DFT results

PBEsol+D3(BJ) gives ordered Cs0.5Na0.5Te0.5Se0.5 in P3m1 (remark: doubtful: it includes the strain energy of another functional's geometry) an E_f of -0.81 eV per atom.
r2SCAN gives PbSe8SrW2 in I-4 an E_f of -0.62 eV per atom.